Computed values

When a film, in (001) orientation, of CaNiIn₂ (about 8 Å thick, with Al for the outermost In) is calculated with vdW-DF3-opt2 (remark: doubtful), the density of states within about 0.2 eV of the Fermi level is 0.587 states/eV per atom.